DFT results

Compound	Symmetry	System	Method	Remark	Result	experimental value
GeSn5N8	No. 6	-	DFT (PBE)	-	volume per atom 16.2 Å³ per atom	-
Hf2NbTiO8	No. 115	-	DFT (PBE)	-	volume per atom 10.8 Å³ per atom	-
h-MgO	P63/mmc	at 8 GPa	DFT-LDA	-	wavenumber of the lowest-lying optical phonon at the Brillouin zone centre (negative if imaginary) 300.4 1/cm	-
Ge3Si7	No. 44	P = 2 GPa	DFT (PBEsol)	-	cell parameter a 3.860 Å; cell parameter along the b axis 3.863 Å; cell parameter along the c axis 27.25 Å; mass density 3.387 g/cm³; nearest-neighbor distance averaged over all atoms 2.353 Å; smallest first-neighbour distance of silicon 2.341 Å	-
LaScAl2O6	No. 123	P = 15 GPa	DFT (PBE)	-	volume per atom 9.7 Å³ per atom	-
klockmannite copper(II) selenide	-	biaxially strained by -1.2% in the (0001) plane	PET-OMAD-S (machine-learned potential)	-	strain energy per atom 3.698 meV/atom; half-trace of the in-plane stress tensor (compression negative) -2.619 GPa	-
KSbS2	No. 15	-	DFT (r2SCAN)	-	average electron effective mass 0.49 m0	-
Ca3LaPb8	No. 115	-	PBE+D3	-	average DOS within approximately ±0.4 eV of the Fermi level 0.584 states/eV per atom	-
rocksalt lanthanum nitride	No. 225	biaxially strained by +3% in the (001) plane	DFT (PBEsol)	-	strain energy per atom 20.98 meV/atom; half-trace of the in-plane stress tensor (compression negative) 6.196 GPa	-
MgCdGe2O4	No. 6	-	r2SCAN+rVV10	-	computed electronic band gap 1.36 eV	-
HfZrTi2O8	No. 6	biaxially strained by +0.8% in the (001) plane	DFT (PBE)	-	volume per atom 19.2 Å³ per atom	-
4H-germanium carbide	-	biaxially strained by -2% in the (0001) plane	DFT-LDA	-	strain energy per atom 15.92 meV/atom; half-trace of the in-plane stress tensor (compression negative) -11.60 GPa	-
silver gallium telluride (AgGaTe2)	No. 160	-	DFT (PBE)	-	mass density 5.566 g/cm³; nearest-neighbor distance averaged over all atoms 2.682 Å; cell parameter a 4.530 Å; cell parameter along the c axis 21.79 Å; Ga-site bond length averaged over the 4 nearest neighbours 2.766 Å	AgGaTe2 (chalcopyrite, I-42d): density 6.05 g/cm³ (X-ray)
Na4SiCO6	C2	-	DFT (PBE)	-	mass density 2.382 g/cm³; nearest-neighbor distance averaged over all atoms 1.741 Å; cell parameter a 5.389 Å; cell parameter along the b axis 10.32 Å; cell parameter along the c axis 6.189 Å; β (conventional cell) 112.6 °	-
CuAlC2O6	No. 148	(0001) plane strained biaxially by +1.5%, remaining dimensions unchanged	HSE03	-	computed electronic band gap 3.29 eV	-
Fe3Co10Pt	P3m1	-	DFT (PBEsol)	-	average DOS within approximately ±0.4 eV of the Fermi level 1.177 states/eV per atom; spin polarisation near the Fermi level -38.56 %; largest local magnetic moment (spin contribution) 2.354 μ_B	-
Zr2MoRu3Si3	No. 38	-	PET-OMat-S (machine-learned potential)	-	K0 200 GPa	-
zirconium silicate (ZrSiO4)	No. 3	-	DFT (PBEsol)	-	Zr-site bond distance averaged over the first neighbor shell 2.028 Å	-
TiSeTe	-	2D sheet	PET-MAD-S 1.6 (machine-learned potential)	-	average in-plane Young's modulus of the sheet 36.09 N/m	-
HfRhGe	No. 189	(0001) plane strained biaxially by +2%, remaining dimensions unchanged	DFT (PBEsol)	doubtful	strain energy per atom 15.33 meV/atom	-
GeSiO4	No. 65	biaxially strained by +0.8% in the (001) plane	DFT (r2SCAN)	-	volume per atom 8.7 Å³ per atom	-
SnSiGe2	No. 115	-	HSEsol	-	computed electronic band gap 0.55 eV	-
Cr2AlNbSe6	No. 146	-	PET-OMat-S (machine-learned potential)	-	volume per atom 20.9 Å³ per atom	-
WMo2ReS8	No. 156	biaxially strained by +2% in the (0001) plane	PBE+D3(BJ)	-	out-of-plane strain normal to (0001) -0.854 %	-
Pd2Se3S	No. 4	-0.5% axial strain in the [010] direction	rev-vdW-DF2	-	strain energy per atom 0.182 meV/atom; stress along the uniaxial loading direction (positive for tension) -0.684 GPa	-
Sn7Ge	No. 215	(110) plane strained biaxially by +1.5%, remaining dimensions unchanged	DFT-LDA	-	average DOS within approximately ±0.2 eV of the Fermi level 0.054 states/eV per atom; strain energy per atom 5.173 meV/atom; half-trace of the in-plane stress tensor (compression negative) 1.627 GPa	-
Li2PtGa	No. 216	biaxially strained by -3% in the (110) plane	DFT (PBEsol)	-	computed electronic band gap 0.00 eV	-
In3AlSb3As	Pmmm	-	DFT-LDA	-	E_form -0.03 eV per atom	-
AgNa3O2	No. 166	-	MACE-MPA-0+D3(BJ) (machine-learned potential)	-	second-order elastic constant C11 51.33 GPa; second-order elastic constant C12 40.08 GPa; second-order elastic constant C13 24.05 GPa; second-order elastic constant C33 30.83 GPa; second-order elastic constant C44 -2.46 GPa	-
TiNbSi4	No. 22	-	SevenNet-l3i5 (machine-learned potential)	-	volume per atom 14.5 Å³ per atom	-
KInSn	No. 216	-	DFT (PBE)	-	longitudinal wave speed cL in a polycrystal 2.845 km/s; polycrystalline shear wave velocity 1.583 km/s; Debye temperature from elastic constants 159.8 K	-
K6NbSbSe8	No. 146	-	HSE06@PBE	-	computed minimum direct band gap 2.399 eV	-